First-principles data

crystal	space group	system	experimental value	method	remark	result
Ga2Al3N4As	Imm2	-	-	MACE-MPA-0 (machine-learned potential)	-	cell volume per atom 13 Å^3/atom
calcium zinc oxide (CaZn5O6)	P3m1	-	-	rigid-ion Morse (force field)	-	cell volume per atom 13 Å^3/atom
vanadium nickel silicide (V3NiSi4)	R3	-	-	PET-OMat-S (machine-learned potential)	-	incompressibility 168 GPa
aluminum vanadium oxide (AlVO3)	R3c	-	-	PET-OMat-S (machine-learned potential)	without LO-TO splitting	top zone-centre optical mode 675 1/cm
Li4Pt2AgAl intermetallic	R-3m	-	-	r²SCAN	-	computed band-gap energy 0.0 eV
PdFe	Pm-3m	on the lattice of CoFe	unstrained PdFe (CuAu (L1_0) type, ordered, P4/mmm): ordered moment = 2.9 μB (for Fe, extrapolated to 0 K, neutron diffraction and magnetization)	GGA-PBEsol	-	electronic DOS in a window of about ±0.2 eV centered on the Fermi energy 1.328 states/eV per atom; maximum local spin moment 2.696 μB
MnFeNi6	P4/mmm	+3% uniaxial strain along [001]	-	SevenNet-0 (machine-learned potential)	-	cell volume per atom 11 Å^3/atom
AuCu	P4/mmm	on the lattice of NiCu	-	PW91	-	electronic DOS in a window of about ±0.2 eV centered on the Fermi energy 0.205 states/eV per atom; mean magnitude of the group velocity on the Fermi surface 12.65 10⁵ m/s
barium manganese vanadium oxide (Ba2MnVO6)	P4/mmm	-	-	GGA-PBEsol	without LO-TO splitting	top zone-centre optical mode 513 1/cm
zinc hafnium tin oxide (Zn2HfSnO6)	R3	-	-	GGA-PBEsol	-	lowest zone-center optical phonon frequency (negative if imaginary) 82.21 1/cm
NbW3S7Se	Pm	under uniaxial strain of -0.75% in the [010] direction	-	PBE+D3(BJ)	-	cell volume per atom 18 Å^3/atom
Al4SeS3	P-6m2	-	-	r²SCAN	doubtful: it includes the strain energy of another functional's geometry	E_f -1.0 eV atom⁻¹